Formula; Space group; System; Theory; Remark; Result
monoclinic Nb2PdS4; C2/m; -; optB86b-vdW; -; N(E) within ~0.2 eV of E_F 0.539 states/eV per atom
monoclinic AgCu2Ga5; Cm; -; PET-OMat-S (machine-learned potential); -; lowest ω_opt(Γ) (< 0 if imaginary) 22.18 cm⁻¹
trigonal BaCa2MgSi2O8; P-3m1; -; PBEsol; -; average electron effective mass 0.42 m0
trigonal ordered In0.5Al0.5S0.25Te0.75; P3m1; -; rev-vdW-DF2; -; average electron effective mass 0.12 m0
orthorhombic KLaHf2O6; Amm2; pressurized to 7.5 GPa; PBEsol; -; computed bandgap 3.5 eV
orthorhombic C2H6S2; P2_12_12_1; [100]–[010] shear strain: +4.5%; r2SCAN+D3(BJ)-ATM; -; average electron effective mass 1.36 m0
tetragonal IrAl8; I4/mmm; pressurized to 20 GPa; PBEsol; -; N(E) within ~0.2 eV of E_F 0.392 states/eV per atom
LaCo4Si; Cmmm; -; MACE-MPA-0 (machine-learned potential); -; bulk modulus K 128 GPa
orthorhombic Co3In2B2; Cmmm; -; PBEsol; -; lowest ω_opt(Γ) (< 0 if imaginary) 57.93 cm⁻¹
tetragonal chromium(II) oxide; P4_2/mmc; -0.8% (001) biaxial strain; PBEsol; -; magnetic moment 0.0 μB/atom
tetragonal Sr2Mg3GaSn4; P-4m2; -; PBEsol; -; volume per atom 27 Å³ per atom
trigonal RbFeO6I; P312; pressurized to 5 GPa; SCAN; -; maximum atom-resolved spin moment 1.669 Bohr magnetons
ZrNb3Pt8; Immm; -; TM; doubtful: it includes the strain energy of another functional's geometry; ΔH_f -0.7 eV/atom
tetragonal ZrNb5Ir2; P-4m2; -; r2SCAN; -; ΔH_f -0.5 eV/atom
tetragonal Sr5Mn5O13; P4/m; -; r2SCAN+rVV10; not the ground state; magnetic moment 0.8 μB/atom
orthorhombic MoCoGe; Pnma; -; MACE-MPA-0 (machine-learned potential); -; "arithmetic mean of the Voigt and Reuss shear moduli 69.65 GPa; aggregate Young's modulus Y (VRH) 188.5 GPa; Hill-averaged Poisson ratio 0.353; polycrystalline longitudinal sound velocity 5.704 km s⁻¹; isotropic aggregate V_S 2.716 km s⁻¹; elastic-constant Debye temperature T_D 383.5 K"